Simulation summary

| Crystal | Symmetry | Case | Functional | Remark | Result |
|---|---|---|---|---|---|
| NaInW2O8 (sodium indium tungstate) | P2/c, monoclinic | (010) slab, 4 O termination above NaIn, from the bulk band edges | r2SCAN | - | ionization energy 7.3 eV |
| LaYCu2O2Te2 | P4mm, tetragonal | paired La-on-Y and Y-on-La antisites, charge: 0 | r2SCAN | - | energy to exchange two nearby atoms -0.23 eV |
| Na3SbO3 | I-43m, cubic | antimony vacancy | r²SCAN with HSE06 band edges | further charges may be stable | unpaired electrons (charge +1) 0.00; unpaired electrons (charge 0) 1; unpaired electrons (charge -1) 2; unpaired electrons (charge -2) 1; unpaired electrons (charge -3) 0.00 |
| Ca4PtO6 | R-3c, rhombohedral | neutral calcium vacancy, Wyckoff position 6a at (0, 0, 0.25), Ca-rich limit | r2SCAN | - | formation energy 7.1 eV |
| Bi2SiO5 (bismuth metasilicate) | Cmc21, orthorhombic | arsenic dopant on a silicon site, in the growth environment that most promotes this defect | r²SCAN with HSE06 band edges | - | formation energy with Fermi level at valence band top (charge +1) -1.48 eV; formation energy with Fermi level at valence band top (charge 0) 1.62 eV; formation energy with Fermi level at valence band top (charge -1) 3.39 eV |
| SrW2O6(111) | C2/m, monoclinic | 2 O termination above W | r²SCAN+U | - | surface energy 0.6 J/m² |
| MgZrF6 (magnesium hexafluorozirconate) | Fm-3m, cubic | (100) slab, half a plane of F termination above MgZrF4 | r2SCAN | - | surface energy 0.4 J/m² |
| CaNi2Si | P63/mmc | (10-10) surface, ending in half a plane of CaNi2 over 2 Si | r2SCAN | - | work function 3.6 eV |
| BaIn2O4 | P21/m, monoclinic | magnesium dopant on an indium site, reduced coordinates (0.84, 0.25, 0.89), position 2e | r²SCAN with HSE06 band edges | further charges may be stable | transition level above valence band (0/-1) 1.01 eV; transition level below conduction band (0/-1) 2.69 eV |
| pyrite-type GeN2 | Pa-3, cubic | germanium vacancy | r²SCAN with HSE06 band edges | - | emission width at 300 K (electron capture at charge -3) 0.34 eV |
| SrBi6O4(PO4)4 | P-1, triclinic | fluorine dopant on an oxygen site, Wyckoff 2i, x = 0.32, y = 0.91, z = 0.9, growth conditions giving the defect its lowest formation energy | r²SCAN with HSE06 band edges | further charges may be stable | formation energy with Fermi level in mid gap 0.05 eV |
| beta-Si3N4 | P63/m | Hf on Si's site next to O on N's site | HSE06 | the host may rearrange around Hf_Si–O_N(-1) | metastable transition level above valence band (0/-1) 3.58 eV; metastable transition level below conduction band (0/-1) 2.19 eV; metastable transition level above valence band (-1/-2) 5.21 eV; metastable transition level below conduction band (-1/-2) 0.56 eV |
| MgPd2PtO6 | Cmmm | Al on Mg's site, in equilibrium with the phases into which the crystal would decompose | r²SCAN with HSE06 band edges | - | formation energy with Fermi level at valence band top (charge +1) 1.75 eV; formation energy with Fermi level at valence band top (charge 0) 2.22 eV |
| HgZnSe2 | I-42d | Zn vacancy | HSE06 | - | transition level above valence band (+2/0) 0.28 eV; transition level below conduction band (+2/0) 0.72 eV; transition level above valence band (0/-2) 0.56 eV; transition level below conduction band (0/-2) 0.44 eV |
| Ca4Nb2O9 | P21/c | self-trapped electron | r2SCAN | - | trapping energy 0.40 eV; level below conduction band 1.21 eV; distortion energy 0.81 eV; hopping barrier 0.06 eV |
| NiCo3Te8 | R-3m | - | r²SCAN+rVV10 | - | exfoliation energy 32.9 meV/Å²; exfoliation energy 131 meV/atom; exfoliation energy from a better stacking 37.4 meV/Å²; layer states at Fermi level 0.45 per eV per atom; layer work function 5.13 eV |